As measured, HfO2 (phase not stated) has a band gap of 6.0 eV (gate dielectric). DD-r²SCANH with spin-orbit coupling predicts that t-HfO$_2$ has a computed bandgap energy of 7.15 eV.

HSE06 + SOC gives the interface of GaSb with In$_x$Al$_{1-x}$As (x = 0.0625) on a (001) In$_{0.54}$Al$_{0.46}$As substrate an electron barrier from the first layer into the second layer of -0.245 eV, a hole barrier from the first layer into the second layer of 1.24 eV, a computed band gap of the first layer of 0.653 eV and a computed band gap of the second layer of 1.65 eV.

r2SCAN gives Ti$_4$Mn$_2$O (No. 227) (spin polarisation off) a crystallographic density D$_x$ of 5.95 g/cc, a cohesive energy (E$_{coh}$) of 4.87 eV atom⁻¹ and a density of states at the Fermi energy of 0.519 per eV per atom.

r²SCAN+rVV10 with HSE06 band edges gives a hexagonal GaN(11$\bar{2}$0)/tetragonal CaGeN$_2$(001) heterostructure a hole barrier from the film into the substrate of 0.596 eV and an electron barrier from the substrate into the film of -0.214 eV.

HSE06 + SOC predicts that the interface of In$_{0.5625}$Al$_{0.125}$Ga$_{0.3125}$As with In$_x$Al$_{1-x}$P (x = 0.6875) on a (001) InP substrate has an electron barrier from the first layer into the second layer of 0.650 eV, a hole barrier from the first layer into the second layer of 0.414 eV, a computed band gap of the first layer of 0.771 eV and a computed band gap of the second layer of 1.83 eV.

r²SCAN+rVV10 predicts that a film of orthorhombic SrHfO$_3$(001) on cubic GaAs(110) has a work of separation of 1.29 J/m^2, a minimum atom–atom distance between film and substrate of 1.93 Å and an interface dipole potential of -1.46 eV.

PBEsol gives Ca$_2$PbTiO$_6$ (No. 31) a ΔH$_f$ of -2.50 eV atom⁻¹.

r2SCAN gives β-Pt$_2$Si a net spin moment of 0.00 μB per atom.

r²SCAN+rVV10 predicts that a film of trigonal AlPO$_4$(0001) on rhombohedral NaBiO$_3$(0001) has a work of separation of 1.19 J/m^2, a minimum atom–atom distance between film and substrate of 1.88 Å and an interface dipole potential of 3.21 eV.

r2SCAN gives the Mo/Si(111) contact an interface energy per unit area of 0.890 J/m^2.

r²SCAN+rVV10 with HSE06 band edges predicts that a cubic LiI(100)/tetragonal CuInTe$_2$(110) heterostructure has a hole barrier from the film into the substrate of -1.73 eV and an electron barrier from the substrate into the film of 2.40 eV.

r²SCAN+rVV10 predicts that a film of cubic Au(111) on rhombohedral Cr$_2$O$_3$(0001) has a minimum atom–atom distance between film and substrate of 2.80 Å and an interface dipole potential of 1.20 eV.